RuRhCo2 (space group P4/mmm, tetragonal) was studied in PBE, where its enthalpy of formation equals 0.14 eV atom⁻¹.